YCuZnIn (F-43m)
functional: r2SCAN
nearest-neighbour bond length d(Cu–In): 2.90 Å
nearest-neighbour bond length d(Y–Cu): 2.90 Å
nearest-neighbour bond length d(Y–Zn): 2.90 Å

Ti3SnH (Pm-3m)
functional: r2SCAN
nearest-neighbour bond length d(Ti–H): 2.08 Å
nearest-neighbour bond length d(Ti–Sn): 2.95 Å

CaZnGa (P-6m2)
functional: r2SCAN
nearest-neighbour bond length d(Zn–Ga): 2.57 Å
nearest-neighbour bond length d(Ca–Zn): 3.17 Å

HfZr2Se6 (P-3m1)
functional: r2SCAN+rVV10
nearest-neighbour bond length d(Hf–Se): 2.67 Å
nearest-neighbour bond length d(Zr–Se): 2.69 Å

Eu3InO6 (Cmc21)
functional: r2SCAN
nearest-neighbour bond length d(In–O): 2.02 Å
nearest-neighbour bond length d(Eu–O): 2.27 Å

Nb12In3Sn (Pmmm)
functional: r2SCAN
shortest Nb–Nb distance: 2.62 Å
nearest-neighbour bond length d(Nb–In): 2.96 Å
nearest-neighbour bond length d(Nb–Sn): 2.96 Å

NaScGe2O6 (C2/c)
functional: r2SCAN
nearest-neighbour bond length d(Ge–O): 1.72 Å
nearest-neighbour bond length d(Sc–O): 2.02 Å
nearest-neighbour bond length d(Na–O): 2.47 Å

HfTi2Ru (Immm)
functional: r2SCAN
nearest-neighbour bond length d(Ti–Ru): 2.63 Å
nearest-neighbour bond length d(Hf–Ru): 2.79 Å

MoNiPt2 (Pmmn)
functional: r2SCAN
nearest-neighbour bond length d(Mo–Pt): 2.64 Å
nearest-neighbour bond length d(Ni–Pt): 2.64 Å

Sc7AsS5 (Cmcm)
functional: r2SCAN
nearest-neighbour bond length d(Sc–S): 2.49 Å
nearest-neighbour bond length d(Sc–As): 2.69 Å

Hf5Cu3 (P4/mmm)
functional: r2SCAN
nearest-neighbour bond length d(Hf–Cu): 2.77 Å

Mg5Pd2 (Ibam)
functional: r2SCAN
nearest-neighbour bond length d(Mg–Pd): 2.69 Å

LiMoO2 (C2/m)
functional: r2SCAN+U
nearest-neighbour bond length d(Mo–O): 2.14 Å
nearest-neighbour bond length d(Li–O): 2.15 Å

TiCuSn (I4/mmm)
functional: r2SCAN
nearest-neighbour bond length d(Cu–Sn): 2.68 Å
nearest-neighbour bond length d(Ti–Sn): 2.78 Å

Ti3ReRh2 (P4/mmm)
functional: r2SCAN
nearest-neighbour bond length d(Ti–Rh): 2.65 Å
nearest-neighbour bond length d(Ti–Re): 2.66 Å

La4SbAs2Se (P2/m)
functional: r2SCAN+rVV10
nearest-neighbour bond length d(La–As): 3.06 Å
nearest-neighbour bond length d(La–Se): 3.15 Å
nearest-neighbour bond length d(La–Sb): 3.18 Å

MnAlB (C2/m)
functional: r2SCAN
shortest B–B distance: 1.68 Å
nearest-neighbour bond length d(Mn–B): 2.10 Å
nearest-neighbour bond length d(Al–B): 2.17 Å

Cu6ZnAl5 (Immm)
functional: r2SCAN
nearest-neighbour bond length d(Cu–Al): 2.55 Å
nearest-neighbour bond length d(Cu–Zn): 2.56 Å

Cs4La3PuS8 (R-3m)
functional: r2SCAN+rVV10
nearest-neighbour bond length d(Pu–S): 2.85 Å
nearest-neighbour bond length d(La–S): 2.90 Å
nearest-neighbour bond length d(Cs–S): 3.50 Å

K3P11 (Pbcn)
functional: r2SCAN+rVV10
shortest P–P distance: 2.16 Å
nearest-neighbour bond length d(K–P): 3.26 Å

Y2Pd4InSn3 (P-4m2)
functional: r2SCAN
nearest-neighbour bond length d(Pd–Sn): 2.55 Å
nearest-neighbour bond length d(Pd–In): 2.69 Å
nearest-neighbour bond length d(Y–Sn): 3.36 Å

MoMnSb (F-43m)
functional: r2SCAN
nearest-neighbour bond length d(Mn–Sb): 2.55 Å
nearest-neighbour bond length d(Mo–Mn): 2.55 Å

WCr3 (P4/mmm)
functional: r2SCAN
shortest Cr–Cr distance: 2.59 Å
nearest-neighbour bond length d(W–Cr): 2.59 Å

MoOCl2 (Cm)
functional: r2SCAN+U+rVV10
nearest-neighbour bond length d(Mo–O): 1.89 Å
nearest-neighbour bond length d(Mo–Cl): 2.46 Å